compound & symmetry & case & theory & result \\
\hline
antifluorite Li$_2$Se & - & - & r2SCAN & magnetization M 0.00 μ_B/atom \\
Cd2ZnSe3 & Cmc21 & - & at 0 K, r2SCAN & largest clamped electro-optic coefficient 3.70 pm/V; clamped (n³r/ε)_max with ε along the field 5.95 pm/V; highest clamped EO figure of merit n³r 60.4 pm/V \\
scandium platinum germanide Sc$_4$PtGe$_3$ & Pmm2, #25 & - & r2SCAN & crystal density 6.42 g cm⁻³; decomposition energy (negative if stable) 37 meV atom⁻¹; cohesive energy (E$_{coh}$) 5.16 eV atom⁻¹; total DOS at the Fermi energy 0.59 per eV per atom \\
Sb1 Sc5 Te4 & R$\bar{3}$m, #166 & spin-orbit: if heavy & derived from Eliashberg theory (on r2SCAN's linear response, with PBEsol's spin-orbit correction) & pair-breaking current density in the absence of defects 0.00 MA/cm² \\
LiTi$_2$O$_4$ spinel & - & - & r2SCAN & optical transmission window width above the lowest-energy plasmon 2.62 eV; hyperbolic window width ΔE 0.00 eV; metric chroma (C*) 17; lightness in CIE L*a*b* colour space 30; CIELAB red–green component -6; CIELAB yellow-blue coordinate b* -16 \\
rubidium magnesium tin telluride Rb$_2$MgSnTe$_4$ & I$\bar{4}$2m, #121 & - & HSE06 & calculated smallest valence-to-conduction band separation at the same k-point 1.97 eV \\
Y-Co-Bi compound Y$_6$CoBi$_2$ & P$\bar{6}$2m, #189 & - & r2SCAN & crystal density 6.63 g cm⁻³; decomposition energy (negative if stable) 17 meV atom⁻¹; cohesive energy (E$_{coh}$) 4.33 eV atom⁻¹; total DOS at the Fermi energy 0.54 per eV per atom \\
calcium gadolinium ruthenium oxide Ca$_2$GdRuO$_6$ & P2$_1$/c, #14 & - & r2SCAN & shear modulus μ 70 GPa; Young's modulus 181 GPa \\